DFT results

HfO2 on Si(001), O atom (bonded to 3 Hf at 2.06 to 2.14 Å; 1.9 Å from the defect's centre; 6.9 Å into the amorphous HfO2 from the interface) at an O vacancy (charge +2; 6.6 Å into the amorphous HfO2 from the interface) in a stack by PBEsol ΔSCF on HSE06 geometries (remark: atoms' shifts narrowly missed their lab check; one small model of the interface; not converged with the cell's size) -> O 1s XPS peak shift toward higher binding energy from the average position inside the amorphous HfO2 before the defect is introduced 0.48 eV, initial-state component of the O 1s binding-energy shift, referenced to the average peak position inside the pristine a-HfO2 0.52 eV
amorphous InGa3Zn2O8 with an amorphous HfO2 overlayer, O atom (bonded to 1 H at 0.97 Å and 2 Ga at 1.91 to 1.98 Å; bonded to the added H; 3.5 Å into the amorphous InGa3Zn2O8 from the interface) at an O vacancy with added 2 H (charge +2; 5.9 Å into the amorphous InGa3Zn2O8 from the interface) in a stack by r2SCAN ΔSCF on HSE06 geometries (remark: atoms' shifts narrowly missed their lab check; one small model of the interface; includes a wider rearrangement of the stack; atoms move off their sites; the passivant doesn't stay bonded at the defect) -> O 1s XPS peak shift toward higher binding energy from the average position inside the amorphous InGa3Zn2O8 before the defect is introduced 1.54 eV
amorphous InZnO_x (In/Zn = 5/1), O atom (of a hydroxyl; neighbours In at 2.12 Å (which has 5 O), In at 2.21 Å (6 O); H at 0.993 Å; 0.99 Å from the defect) at interstitial H (charge +1; as a hydroxyl; nearest metals In at 2.6 Å, In at 2.7 Å, In at 2.8 Å, In at 2.9 Å and In at 3.1 Å) by HSE06 ΔSCF on r2SCAN geometries (remark: a learned potential made the glass; without the cell's charged background, about 0.2 eV higher per unit of positive charge) -> O 1s core-level shift (CLS) from the mean O binding energy in the pristine film 1.24 eV
amorphous InGaO_x (In/Ga = 1/2), O atom (of those within 4 Å) whose 1s level changes most at interstitial H (charge -1) by r2SCAN ΔSCF (remark: not checked against measurements; a learned potential made the glass; without the cell's charged background, about 0.2 eV higher per unit of positive charge; some sites include a lasting rearrangement of the glass; most sites probably have a lower form) -> average O 1s BE shift for the 13 sites with 1 In and 2 Ga nearest neighbors (vs. the O mean in the defect-free film) -0.29 eV